Calculated properties

## thermal Ir ALD (precursor: Ir(C₂H₄)₂(acac), reactant: NH₃, substrate: Ir(111)), doses: 10 Pa for 2 s then 100 Pa for 10 s, with 5 s purges, acac: acetylacetonate
a mean-field microkinetic model on RPBE//rev-vdW-DF2 (worse than guessing on published processes) results
remark: this model missed its lab check; the model has no sink for the precursor's carbon, so any that stays limits growth; no growth of Ir; that may be false, as this functional puts deposition too far uphill
net Ir growth per cycle (100 °C): 0.00 atoms/nm²
net Ir growth per cycle (200 °C): 0.00 atoms/nm²
net Ir growth per cycle (300 °C): 0.00 atoms/nm²
net Ir growth per cycle (400 °C): 0.00 atoms/nm²